Calculated properties

Crystal & Symmetry & Method & Result & observed \\
\hline
trigonal Bi$_2$BaO$_6$ & P$\bar{3}$1m & DFT-HSE06 & calculated minimum vertical gap between the valence and conduction bands 2.89 eV & optical gap = 2.6 eV (diffuse reflectance) \\
TaCoGe & F-43m & DFT-HSE06 & calculated minimum vertical gap between the valence and conduction bands 2.29 eV & - \\
rhombohedral FeLaH$_7$ & R3m & DFT-HSE06 & calculated minimum vertical gap between the valence and conduction bands 3.53 eV & - \\
tetragonal In$_2$TeO$_6$ & P4$_2$/mnm & HSE06+D3 & calculated minimum vertical gap between the valence and conduction bands 2.75 eV; crystal density 6.93 g/cm3; signed distance to the hull of all other phases (positive above) 24 meV per atom & - \\
orthorhombic KSi$_3$P$_3$ & Pmn2$_1$ & DFT-HSE06 & calculated minimum vertical gap between the valence and conduction bands 1.78 eV & - \\
cubic BaNaH$_3$ & Pm$\bar{3}$m & DFT-HSE06 & calculated minimum vertical gap between the valence and conduction bands 3.71 eV & - \\
CuBeSeI & P-4m2 & DFT-HSE06 & calculated minimum vertical gap between the valence and conduction bands 2.53 eV & - \\
orthorhombic AlCuSiSe$_4$ & I222 & HSE06+D3 & calculated minimum vertical gap between the valence and conduction bands 2.12 eV; crystal density 4.81 g/cm3; signed distance to the hull of all other phases (positive above) 115 meV per atom & AlCuSiSe4 (tetragonal): density = 4.23 g/cm³ \\